DFT results

[HSE06 hybrid DFT] Ag3UBr2F6 (C2/m): calculated band gap = 2.94 eV
[r2SCAN+U+rVV10 shifted to the HSE06 gap] MoCs₂BrCl₅ (No. 107): refractive index at 589 nm (across c) = 2.07, refractive index at 589 nm (along c) = 1.94